First-principles data

Q: What does optB88-vdW give for a neutral As vacancy in Ga3AlP2As2 [Fmm2] (32-atom cell, from the pure elements) (remark: doubtful: it includes the strain energy of another functional's geometry)?
A: The defect formation energy is 3.02 eV.

Task: estimate the r2SCAN+SOC result for a neutral La monovacancy (VLa) (14-fold site) in Ag₂La₅Sn [No. 140] (32-site supercell, all Δμ = 0 relative to the elemental phases) (remark: doubtful: it includes the strain energy of another functional's geometry).
Answer: defect formation energy 1.29 eV

Q: What does r2SCAN+D3(BJ) give for a neutral Pt vacancy (next to 2 S, 3 Se and 1 Te) in Pt5S2Se6Te2 [Cm] (30-atom cell, from the pure elements)?
A: The defect formation energy is 2.84 eV.

Q: What does DFT-HSE06 give for a neutral W self-interstitial (Wᵢ) in MoS₇Se₃W₄ [No. 8] (30-site supercell, all Δμ = 0 relative to the elemental phases) (remark: doubtful: it includes the strain energy of another functional's geometry)?
A: The defect formation energy is 4.76 eV.

Task: estimate the SevenNet-l3i5 (machine-learned potential) result for a neutral Pt monovacancy (VPt) (site 2 of 4) in CuPt₂ [No. 2] (supercell of 36 atoms, under platinum-rich conditions).
Answer: defect formation energy 1.07 eV

Task: estimate the DFT-r2SCAN result for a neutral O vacancy in FrInO2 [I-42d] (32-atom cell, from the pure elements).
Answer: defect formation energy 3.19 eV

Q: What does MACE-MPA-0 (machine-learned potential) give for a neutral O interstitial in In2Al3N5 [I-4m2] (50-atom cell, from the pure elements)?
A: The defect formation energy is 0.33 eV.

Q: What does DFT-r2SCAN give for a neutral Y monovacancy (VY) (13-fold site) in TeY₈ [No. 189] (supercell of 27 atoms, under yttrium-rich conditions)?
A: The defect formation energy is 2.22 eV.

Task: estimate the DFT-r2SCAN result for neutral antisite P on the N sublattice (PN) (site 1 of 3) in As₂In₆N₃P [No. 8] (36-site supercell, all Δμ = 0 relative to the elemental phases).
Answer: defect formation energy -0.88 eV

Task: estimate the DFT-PBEsol result for neutral antisite Ca on the Sr sublattice (CaSr) (site 3 of 5) in CaMgSr₁₄ [No. 123] (32-site supercell, all Δμ = 0 relative to the elemental phases).
Answer: defect formation energy 0.02 eV

Q: What does DFT-r2SCAN give for a neutral Ga self-interstitial (Gaᵢ) in Ca₂Ga₆Zn [No. 12] (36-site supercell, all Δμ = 0 relative to the elemental phases) (remark: doubtful: two programs disagree under PBEsol)?
A: The defect formation energy is 1.03 eV.

Task: estimate the DFT-r2SCAN result for a neutral Zr monovacancy (VZr) in BTeZr₂ [No. 194] (32-site supercell, all Δμ = 0 relative to the elemental phases).
Answer: defect formation energy 5.29 eV

Q: What does DFT-HSE06 give for neutral antisite Ge on the N sublattice (GeN) in GeNTa₃ [No. 63] (30-site supercell, all Δμ = 0 relative to the elemental phases) (remark: doubtful: it includes the strain energy of another functional's geometry)?
A: The defect formation energy is 5.35 eV.

Task: estimate the PET-OMat-S (machine-learned potential) result for a neutral Cd monovacancy (VCd) (site 2 of 2) in As₄Cd₂GeSn [No. 82] (32-site supercell, all Δμ = 0 relative to the elemental phases).
Answer: defect formation energy 1.67 eV

Q: What does DFT-HSE06 give for a neutral P monovacancy (VP) (next to 3 Al and 1 Ga) in Al₃As₂GaP₂ [No. 160] (32-site supercell, all Δμ = 0 relative to the elemental phases) (remark: doubtful: it includes the strain energy of another functional's geometry)?
A: The defect formation energy is 4.36 eV.

Q: What does r2SCAN+rVV10 give for neutral H in an interstitial position (Hᵢ) in F₆PbPd [No. 166] (32-site supercell, all Δμ = 0 relative to the elemental phases)?
A: The defect formation energy is -0.21 eV.

Task: estimate the DFT-PBEsol result for a neutral La self-interstitial (Laᵢ) in La₂Pt₃Zn₂ [No. 11] (28-site supercell, all Δμ = 0 relative to the elemental phases).
Answer: defect formation energy 2.70 eV

Task: estimate the r2SCAN+D4 result for a neutral Te monovacancy (VTe) in CdSTe₂Zn₂ [No. 21] (24-site supercell, all Δμ = 0 relative to the elemental phases).
Answer: defect formation energy 2.14 eV

Q: What does HSE06+D3(BJ) give for a neutral Zr monovacancy (VZr) (site 3 of 3) in SeTe₅Zr₃ [No. 156] (36-site supercell, all Δμ = 0 relative to the elemental phases) (remark: doubtful: it includes the strain energy of another functional's geometry)?
A: The defect formation energy is 6.27 eV.

Task: estimate the rMS-RPBEl result for a neutral Al monovacancy (VAl) (site 3 of 3) in Al₆Ga₂Sr [No. 123] (36-site supercell, all Δμ = 0 relative to the elemental phases) (remark: doubtful: it includes the strain energy of another functional's geometry).
Answer: defect formation energy 0.82 eV

Q: What does DFT-r2SCAN give for neutral antisite Mo on the Ti sublattice (MoTi) (site 4 of 4) in Mo₃Ti₅ [No. 25] (supercell of 32 atoms, under molybdenum-rich conditions)?
A: The defect formation energy is -0.16 eV.

Q: What does DFT-PBEsol give for neutral antisite Al on the Rh sublattice (AlRh) in Al₄Cu₂Rh [No. 65] (42-site supercell, all Δμ = 0 relative to the elemental phases) (remark: doubtful)?
A: The defect formation energy is 2.99 eV.

Task: estimate the SevenNet-l3i5+D3(BJ) (machine-learned potential) result for neutral antisite Ge on the P sublattice (GeP) in GeNaP [No. 156] (72-site supercell, all Δμ = 0 relative to the elemental phases).
Answer: defect formation energy 0.64 eV

Task: estimate the PET-MAD-S 1.6 (machine-learned potential) result for a neutral Te monovacancy (VTe) (site 5 of 7) in Ge₂SSb₄Te₇ [No. 8] (42-site supercell, all Δμ = 0 relative to the elemental phases) (remark: doubtful: it includes the strain energy of another functional's geometry).
Answer: defect formation energy 1.10 eV

Q: What does DFT-HSE06 give for neutral antisite Fe on the Co sublattice (FeCo) in Co₄FeTa [No. 216] (24-site supercell, all Δμ = 0 relative to the elemental phases) (remark: doubtful: it includes the strain energy of another functional's geometry)?
A: The defect formation energy is 0.10 eV.

Task: estimate the DFT-HSE06 result for a neutral Ga-on-Sb antisite (site 6 of 6) in Ga2Al2AsSb3 [Cm] (48-atom cell, from the pure elements) (remark: doubtful: it includes the strain energy of another functional's geometry).
Answer: defect formation energy 2.42 eV

Q: What does MACE-MPA-0+D3(BJ) (machine-learned potential) give for a neutral Hf vacancy (site 1 of 2) in Hf2ZrTiO8 [Pm] (24-atom cell, from the pure elements)?
A: The defect formation energy is 14.97 eV.

Task: estimate the DFT-PBEsol result for a neutral B monovacancy (VB) in B₂Ir₂Sr [No. 70] (30-site supercell, all Δμ = 0 relative to the elemental phases).
Answer: defect formation energy 2.57 eV

Q: What does DFT-PBEsol give for a neutral Sr monovacancy (VSr) (5-fold site) in As₂CdSr₂ [No. 36] (30-site supercell, all Δμ = 0 relative to the elemental phases)?
A: The defect formation energy is 4.41 eV.

Task: estimate the optB86b-vdW result for a neutral Nb monovacancy (VNb) (next to 4 Ge, 2 Nb, 4 Si and 2 Ti) in Ge₃Nb₄Si₅Ti₄ [No. 6] (32-site supercell, all Δμ = 0 relative to the elemental phases) (remark: doubtful: it includes the strain energy of another functional's geometry).
Answer: defect formation energy 1.56 eV

Task: estimate the DFT-PBEsol result for a neutral V vacancy in Ti5VAu2 [P-4m2] (32-atom cell, from the pure elements).
Answer: defect formation energy 2.42 eV

Q: What does vdW-DF3-opt1 give for a neutral Ge monovacancy (VGe) (site 4 of 8) in Ge₈SSe₆Te [No. 1] (32-site supercell, all Δμ = 0 relative to the elemental phases) (remark: doubtful: it includes the strain energy of another functional's geometry)?
A: The defect formation energy is 0.64 eV.